According to r2SCAN, Sb on a Si site at the Si-terminated NiSi2(111)/O-terminated α-quartz SiO2(0001) coincidence interface (substituting for Si 2.0 Å from the interface plane, one solute atom per 0.88 nm², matched at 7:4 surface cells, rotated by 19.1°, SiO2 strained by 2.4% and 2.4%) (remark: not checked against measurements; an idealized interface, with no sites tried inside the SiO2; the partner has distorted) has a segregation energy from a substitutional site in bulk NiSi2 (negative if bound) of -1.94 eV.